First-principles data

Ta_Ti in Ir₇Ti₄Si₆ (space group Im-3m) (site fraction 1/8) was studied in DFT (PBEsol), where its D(E) averaged from about 0.4 eV below to about 0.4 eV above EF equals 0.779 states/eV per atom.
Nb₃TaP₄ (space group Cm) was studied in SCAN+rVV10 (remark: doubtful: the average over energy may be far from the value at the Fermi level itself, and can even change the other way), where its D(E) averaged from about 0.4 eV below to about 0.4 eV above EF equals 0.198 states/eV per atom.
Within hybrid DFT (HSE06), Pd_Ni in Heusler Ni₂MgSb (site fraction 1/16) is found to have a D(E) averaged from about 0.4 eV below to about 0.4 eV above EF of 0.306 states/eV per atom.
C substituting for As (site 7 of 8) in InAl3B4As8 (space group Cm) (1 in 24) was studied in DFT (r2SCAN), where its D(E) averaged from about 0.4 eV below to about 0.4 eV above EF equals 0.085 states/eV per atom.
A15 Mo3Si (space group Pm-3n) was studied in vdW-DF-cx, where its D(E) averaged from about 0.4 eV below to about 0.4 eV above EF equals 0.490 states/eV per atom.
Within DFT (r2SCAN), Ir_Mn in L21 Co₂MnSi (site fraction 1/8) is found to have a D(E) averaged from about 0.4 eV below to about 0.4 eV above EF of 0.358 states/eV per atom, a DOS spin polarization near EF of 46.21 %, a total spin moment per cell of 39.24 μ_B and a maximum site-projected spin moment of 3.199 μ_B.
Within DFT (LDA), Ni_Si in Zr₂Si (dizirconium silicide) (space group I4/mcm) (site fraction 1/8) is found to have a D(E) averaged from about 0.4 eV below to about 0.4 eV above EF of 0.757 states/eV per atom.
Within HLE17, Ge_Ga in Ga₂InMg₉ (space group P4/mmm) (with 12.5% germanium) is found to have a D(E) averaged from about 0.4 eV below to about 0.4 eV above EF of 0.391 states/eV per atom.
Within DFT (PBEsol), Ni_Co in Co₂EuP₂ (space group I4/mmm) (site fraction 1/10) is found to have a D(E) averaged from about 0.4 eV below to about 0.4 eV above EF of 1.522 states/eV per atom, a DOS spin polarization near EF of 60.21 %, a total spin moment per cell of 39.64 μ_B and a maximum site-projected spin moment of 6.578 μ_B.
Within v2-sregTM, Ge₂SiC (space group Pm) is found to have a D(E) averaged from about 0.4 eV below to about 0.4 eV above EF of 0.079 states/eV per atom.
Within hybrid DFT (HSE06), Au substituting for Pt (site 2 of 2) in V5Pt4Pd (space group P4/mmm) (25% Au) is found to have a D(E) averaged from about 0.4 eV below to about 0.4 eV above EF of 0.482 states/eV per atom.
Within HISS, Al₂Ga₂Sr₃ (space group C2/m) is found to have a D(E) averaged from about 0.4 eV below to about 0.4 eV above EF of 0.400 states/eV per atom.
Within BEEF-vdW, Sr_La in NbLaSi₃ (space group P6₃/mmc) (site fraction 1/6) is found to have a D(E) averaged from about 0.4 eV below to about 0.4 eV above EF of 0.431 states/eV per atom.
Co₈Ti (space group I4/mmm) was studied in DFT (r2SCAN) (remark: doubtful), where its D(E) averaged from about 0.4 eV below to about 0.4 eV above EF equals 0.779 states/eV per atom, its DOS spin polarization near EF equals -64.39 % and its maximum site-projected spin moment equals 1.784 μ_B.
Al₉CoMoNb (space group P312) was studied in hybrid DFT (HSE06), where its D(E) averaged from about 0.4 eV below to about 0.4 eV above EF equals 0.393 states/eV per atom.
Within rVV10, neutral V_Mo (site 3 of 3) in Mo₃TaSe₇Te (space group P3m1) (periodic cell with 36 atoms) is found to have a D(E) averaged from about 0.4 eV below to about 0.4 eV above EF of 0.514 states/eV per atom.
C_N (next to 6 Mo) in Mo₃TiN₄ (space group P6₃/mmc) (with 4.17% carbon) was studied in DFT (r2SCAN), where its D(E) averaged from about 0.4 eV below to about 0.4 eV above EF equals 0.445 states/eV per atom.
VNb₃Ta₂C₃ (space group P3m1) was studied in GAM, where its D(E) averaged from about 0.4 eV below to about 0.4 eV above EF equals 0.433 states/eV per atom.
Cu_Ag in In₅Ag₂Ca (space group Immm) (site fraction 1/6) was studied in DFT (PBEsol), where its D(E) averaged from about 0.4 eV below to about 0.4 eV above EF equals 0.315 states/eV per atom.
Neutral Hᵢ in Al₂Sc₆N (space group Fm-3m) (periodic cell with 36 atoms) was studied in optB88-vdW, where its D(E) averaged from about 0.4 eV below to about 0.4 eV above EF equals 0.864 states/eV per atom.
Ga_Ge in AuYCaGe (space group F-43m) (site fraction 1/8) was studied in TM, where its D(E) averaged from about 0.4 eV below to about 0.4 eV above EF equals 0.336 states/eV per atom.
Pd substituting for Rh (site 2 of 5) in MoFeRh14 (space group P4/mmm) (1 in 28) was studied in DFT (PBEsol), where its D(E) averaged from about 0.4 eV below to about 0.4 eV above EF equals 1.174 states/eV per atom, its DOS spin polarization near EF equals 3.15 %, its total spin moment per cell equals 6.254 μ_B and its maximum site-projected spin moment equals 2.907 μ_B.
YZrGe (space group I4/mmm) was studied in hybrid DFT (HSE06), where its D(E) averaged from about 0.4 eV below to about 0.4 eV above EF equals 0.852 states/eV per atom.
Within DFT (PBEsol), TiSc₃N₄ (space group Cmmm) is found to have a D(E) averaged from about 0.4 eV below to about 0.4 eV above EF of 0.187 states/eV per atom.
Neutral Ti_Ge in Ti₃Ge (space group Pm-3n) (periodic cell with 32 atoms) was studied in r²SCAN+SOC, where its D(E) averaged from about 0.4 eV below to about 0.4 eV above EF equals 1.263 states/eV per atom.
Within DFT (LDA), Bi_Re (site 1 of 2) in ReMoS₂Te₂ (space group P3m1) (site fraction 1/6) is found to have a D(E) averaged from about 0.4 eV below to about 0.4 eV above EF of 0.421 states/eV per atom.
Within DFT (PBEsol), As_Ge in V₇Ge (space group Pm-3) (site fraction 1/4) is found to have a D(E) averaged from about 0.4 eV below to about 0.4 eV above EF of 0.991 states/eV per atom.
Within hybrid DFT (HSE06), Zn₂Ni₃La (space group Cmcm) is found to have a D(E) averaged from about 0.4 eV below to about 0.4 eV above EF of 0.426 states/eV per atom.
Within HSE03, a neutral Ga-on-Mg antisite in Mg2AgGa8 (space group P4/mmm) (33-atom cell) is found to have a D(E) averaged from about 0.4 eV below to about 0.4 eV above EF of 0.337 states/eV per atom.
Within hybrid DFT (HSE06), neutral V_Sc in PdScY (space group P31m) (periodic cell with 27 atoms) is found to have a D(E) averaged from about 0.4 eV below to about 0.4 eV above EF of 0.823 states/eV per atom.
Within hybrid DFT (HSE06), SrCaGaSi (space group Amm2) is found to have a D(E) averaged from about 0.4 eV below to about 0.4 eV above EF of 0.280 states/eV per atom.
Ta4NbPt (space group Amm2) was studied in DFT (r2SCAN), where its D(E) averaged from about 0.4 eV below to about 0.4 eV above EF equals 0.765 states/eV per atom.